DFT results

r²SCAN+rVV10 gives the (010) surface of ZnBeSi2N4 (Pc) (against: InP) a semilocal ionization energy of 6.65 eV and an electron affinity (semilocal DFT) of 1.72 eV. DD-r²SCANH with spin-orbit coupling predicts that cubic RhAsSe (P2₁3) has a DD-r2SCANH minimum direct gap minus fundamental gap of 0.44 eV.